Simulation summary

[DFT-LDA] KCuZrS3 (Cmcm) (remark: doubtful: it includes the strain energy of another functional's geometry): E_form = -1.41 eV per atom
[DFT (PBEsol)] Sc4InN5 (#166): E_form = -1.64 eV per atom
[MACE-MPA-0 (machine-learned potential)] Ca2BiTaO6 (I4/m): E_form = -2.60 eV per atom
[r2SCAN meta-GGA] TaNb3S8 (#10): E_form = -1.09 eV per atom